With r2SCAN, we obtain for Nb substituting for Zn in rock-salt ZnO (Fm-3m) (1 in 16) (remark: doubtful: the moment doesn't fit the electron count, so bands are partly filled on this k-mesh) a net magnetic moment of the simulation cell (spin only) of 2.038 Bohr magnetons and a maximum atom-resolved spin moment of 1.372 Bohr magnetons.
Calculations on GeScGaTe4 (I-4) with HSE06 yield a volume of 36 Å^3/atom.
Calculations on a cobalt-on-nickel substitution (next to 4 Ni and 8 Pt) in intermetallic NiPt (C2/m) (1-in-16 replacement) with r2SCAN yield a ΔE_sub of -0.1 eV.
Calculations on Be2SnPbSb4 (beryllium tin lead antimonide) (I-4) with r2SCAN yield a volume of 29 Å^3/atom.
Calculations on SrMg2Rh2 (P4/mbm) with PBEsol yield a formation enthalpy of -0.2 eV atom⁻¹.
Calculations on In3GaSe4 (Pm) with SevenNet-0+D3(BJ) (machine-learned potential) (remark: without LO-TO splitting) yield a highest Γ-point phonon frequency of 251 cm-1.
Calculations on Al4GaN3As2 (P1) with PBEsol (remark: doubtful) yield a CBM effective mass of 0.29 m0.
With r2SCAN, we obtain for an aluminum-on-germanium substitution in La4Ge2As (I-42d) (1-in-8 replacement) a unit cell dimension a of 9.371 angstrom, a lattice constant c of 9.343 angstrom, a mean dopant-site bond length (CN = 8) of 3.283 angstrom and a volumetric strain based on volume per atom of 0.781 %.
Calculations on Rb2PuCl6 (rubidium plutonium chloride) (P-3m1) with PBEsol yield a maximum atom-resolved spin moment of 3.948 Bohr magnetons.
With r2SCAN, we obtain for Hg2GeSiP4 (I-4) a harmonic mean of the directional hole effective masses of 0.184 m0, an arithmetic mean of the Voigt and Reuss shear moduli of 43.45 GPa, a VRH-averaged elastic modulus E of 110.4 GPa, an elastic tensor component C11 of 121.0 GPa, an elastic tensor component C12 of 57.92 GPa and an elastic tensor component C13 of 62.52 GPa.
Calculations on Zr substituting for Nb (next to 12 Co and 4 Nb) in TiNb3Co8 (P3m1) (1 in 9) with r2SCAN (remark: doubtful) yield a density of states N(E) averaged over approximately EF ± 0.4 eV of 1.229 states/eV per atom, a spin polarization around the Fermi energy of -19.86 %, a net magnetic moment of the simulation cell (spin only) of 34.5 Bohr magnetons and a maximum atom-resolved spin moment of 1.740 Bohr magnetons.
With BLYP, we obtain for a phosphorus-on-silicon substitution in Ge5Si (P31m) (1-in-6 replacement) (remark: doubtful: it includes the strain energy of another functional's geometry) a ΔE_sub of 0.2 eV.